First-principles data

Calculations on a Ta interstitial defect in 4H-SiC (P6<sub>3</sub>mc) (4H polytype, charge -1, atom: Si with 4 C at 1.87 to 2.03 Å and 1 Ta at 2.39 Å, 2.4 Å from the defect) with r²SCAN ΔSCF (remark: such values missed their lab check; the frozen core may make Si's shifts 10 to 20% too large) yield a core-level Si 2p binding-energy shift (relative to the same site in the perfect crystal) of -0.72 eV, a core-level Si 2p binding-energy shift (relative to the mean over Si's sites in the perfect crystal) of -0.74 eV, an initial-state part of the Si 2p shift (relative to the same site in the perfect crystal) of -0.41 eV and a final-state (screening) part of the Si 2p shift (relative to the same site in the perfect crystal) of -0.31 eV.
With PBEsol on r²SCAN+rVV10 geometries, we obtain for Ta in place of Li at the 180° domain wall on (11-20) in R3c LiTaO3 (the Y wall, charge +4, defect at (0.25, 0.25, 0.25) of the non-polar parent's rhombohedral cell, one defect per 81 Å² of wall) (remark: not checked against measurements; the periodic cell distorts the wall's potential step; uncorrected for its images' field, which can attract the wall) a barrier for the wall to step through the defect (easier direction) of 1.105 eV, a barrier for the wall to step through the defect (harder direction) of 1.123 eV, a highest overall climb for the wall to pass the defect (easier direction) of 1.134 eV and a highest overall climb for the wall to pass the defect (harder direction) of 1.167 eV.